Simulation summary

| Compound | Case | Functional | Remark | Reaction energy of the ligand's uptake [eV] |
|---|---|---|---|---|
| MgF$_{2}$ surface with (110) orientation | reaction Mg* + pyridine(g) → Mg(py)* (py = pyridine) at a top Mg atom (originally bonded to 5 F), 1.58 nm² slab cell | ωB97M-V//r²SCAN+rVV10 | not checked against measurements | -1.50 |
| fluorinated alpha-Al$_{2}$O$_{3}$(0001), 15.3 F/nm² | reaction Al* + F* + HNMe2(g) → Al(NMe2)* + HF(g) at a top Al atom (originally bonded to 3 O and 3 F), 1.37 nm² slab cell | HSE06-D3(BJ)//r²SCAN+rVV10 | not checked against measurements | 1.82 |
| NiCl$_{2}$ surface with (10$\bar{1}$4) orientation | reaction Ni* + N2H4(g) → Ni(N2H4)* at a top Ni atom (originally bonded to 5 Cl), 1.44 nm² slab cell | ωB97M-V//r²SCAN+rVV10 | not checked against measurements | -1.34 |
| (01$\bar{1}$2) face of α-AlF$_{3}$ after addition of one AlF$_{3}$ formula unit | reaction AlCl* + F* + SiCl4(g) → AlCl2* + SiFCl3(g) at the added Al atom (originally bonded to 5 F), 1.92 nm² slab cell | r²SCAN+rVV10 | not checked against measurements; a state may be metastable | -0.08 |
| amorphous HfO2 with 6.7 F per nm² | reaction Hf(NMe2)2* + F* + Ga(NMe2)3(g) → Hf(NMe2)3* + GaF(NMe2)2(g) at a top Hf atom (originally bonded to 5 F and 1 O), 1.19 nm² cell | r²SCAN+rVV10 | not checked against measurements; one patch of a glass that a learned potential made; the surface is metastable, as it has a lower form | 0.63 |
| clean bixbyite In$_{2}$O$_{3}$(111) | reaction In(CH3COO)* + CH3COOH(g) → In(CH3COO)2* + H* (on O) at a top In atom (originally bonded to 5 O), 1.78 nm² slab cell | HSE06-D3(BJ)//r²SCAN+rVV10 | not checked against measurements; a state may be metastable | -0.96 |
| amorphous form of ZrF$_{4}$ | reaction ZrCl* + F* + HCl(g) → ZrCl2* + HF(g) at a top Zr atom (originally bonded to 6 F), 1.39 nm² slab cell | HSE06-D3(BJ)//r²SCAN+rVV10 | not checked against measurements; a state may be metastable; one site of one small amorphous model | 0.44 |
| amorphous form of HfF$_{4}$ | reaction Hf* + F* + Hacac(g) → Hf(acac)* + HF(g) at a top Hf atom (originally bonded to 6 F), 1.39 nm² slab cell | ωB97M-V//r²SCAN+rVV10 | not checked against measurements; one site of one small amorphous model | -1.00 |
| bare CoO(100) surface | reaction Co* + HCOOH(g) → Co(HCOO)* + H* (on O) at a top Co atom (originally bonded to 5 O), 1.42 nm² slab cell | rev-vdW-DF2//r²SCAN+rVV10 | not checked against measurements; its electronic state is in doubt | -1.39 |
| β-ZrF4(100) | reaction Zr(NMe2)* + F* + Ga(NMe2)3(g) → Zr(NMe2)2* + GaF(NMe2)2(g) at a top Zr atom (originally bonded to 6 F), 1.54 nm² cell | rev-vdW-DF2//r²SCAN+rVV10 | not checked against measurements; a state may be metastable | 0.41 |
| fluorinated wz-ZnO(10$\bar{1}$0), 11.9 F nm⁻² | reaction Zn* + F* + iPrOH(g) → Zn(OiPr)* + HF(g) at a top Zn atom (originally bonded to 4 F and 1 O), 1.34 nm² slab cell | ωB97M-V//r²SCAN+rVV10 | not checked against measurements; the surface is metastable, as it has a lower form | -0.32 |
| fluorinated Y$_{2}$O$_{3}$(111) surface of the bixbyite phase at a F coverage of 3.1 nm⁻² | reaction Y(CH3)2* + F* + Al(CH3)3(g) → Y(CH3)3* + AlF(CH3)2(g) at a top Y atom (originally bonded to 3 O and 3 F), 1.94 nm² slab cell | rev-vdW-DF2//r²SCAN+rVV10 | not checked against measurements; a state may be metastable | 0.95 |